ordered Na₂S₀.₅Se₀.₅ (space group Amm2, No. 38) by DFT-PBE => min. optical phonon freq. at Γ (imag. as negative) -75.60 cm^-1
ZrTi₅N₆ (space group C2/m, No. 12) by LDA (VWN) => computed energy band gap 0.00 eV
Na4SbNbAs4 (space group I222) by DFT-PBE => K0 23 GPa
HfW₂TiO₈ (space group P2/m, No. 10), biaxially strained by +2.4% in the (001) plane, cell otherwise fixed by DFT (r2SCAN) => electronic density of states near the Fermi level (within about 0.4 eV) 0.571 states/eV per atom, energy relative to the unstrained structure 20.38 meV atom⁻¹, average in-plane stress (tensile positive) 11.51 GPa
ilmenite-type lithium metaarsenate (space group R3̄, No. 148) by HSE06@PBE => computed energy band gap 5.47 eV
AlBAs₂, two-dimensional crystal by HSE06@PBE => ionization potential 5.43 eV
cubic lead(II) zirconate, starting from the Pm-3m structure by DFT-PBEsol (remark: doubtful: it includes the strain energy of another functional's geometry) => enthalpy of formation -2.53 eV per atom
LiMgPt4 (space group P-6) by DFT-PBEsol => cell volume per atom 14.7 Å³ per atom
perovskite potassium trifluoronickelate by WC => magnetic moment per atom 0.00 Bohr magnetons per atom
LiBiTe2 (space group R3m) by HSE06@PBE => computed energy band gap 0.99 eV
HgZn₃S₂Se₂ (space group P3m1, No. 156) by DFT-PBE => elastic stiffness coefficient c44 20.23 GPa
MgZn₃S₃Te (space group P3m1, No. 156), uniaxial strain ∥ [112̄0]: +3%, transverse dimensions constant by PBE+D3(BJ) => energy relative to the unstrained structure 5.588 meV atom⁻¹, tension-positive uniaxial stress 2.637 GPa
Ni4AuCuSn2 (space group Amm2) by DFT (r2SCAN) => cell volume per atom 13.9 Å³ per atom
B4PSb3 (space group Amm2) by PET-OMat-S (machine-learned potential) => cell volume per atom 16.6 Å³ per atom
Sc₃Mn₃Sn₂ (space group P6̄m2, No. 187) by revTPSS (remark: doubtful: it includes the strain energy of another functional's geometry) => enthalpy of formation -0.15 eV per atom
PtSe₂ (platinum(IV) selenide), two-dimensional crystal by HSE06@PBE => electron affinity (EA) 4.25 eV